Simulation summary

polar orthorhombic Hf0.5Zr0.5O2 (space group Pca2_1) with 12.5% of the cations replaced by Ta and 6.25% of the anions replaced by N, stress-free, one quasi-random Hf14Zr14Ta4O60N4 cell, uniform polarization reversal with oxygen crossing the cation planes, through Pbcm / r2SCAN (remark: not checked against measurements) / polarization switching barrier: 144.0 meV per formula unit / energy difference between the reversed and initial states at fixed dopant positions: 6.4 meV per formula unit / P_sp (half the switching charge along c): 68.6 μC/cm2
Al-doped wurtzite Zn0.67Mg0.33O with Al on 4.17% of cation sites and charge-compensating vacancies on 2.08% of cation sites, stress-free, one quasi-random Zn29Mg16Al2O48 cell, uniform polarization reversal through the layered hexagonal structure / r2SCAN (remark: not checked against measurements) / polarization switching barrier: 48.0 meV per formula unit / energy difference between the reversed and initial states at fixed dopant positions: -1.9 meV per formula unit